Calculated properties

the surface of amorphous Al2O3, initially clean, with HCl adsorbed at an areal density of 9.9 nm⁻² (1.11 nm² cell) was studied in r²SCAN+rVV10 (remark: a rebuilt layer, which a real surface needn't reach; from a provisional projection; one patch of a glass that a learned potential made), where its average ICOHP of the Cl-Al bonds for added Cl coordinated to 1 Al equals -6.83 eV and its avg. Cl-Al bond order from ICOBI, added Cl on 1 Al equals 0.80.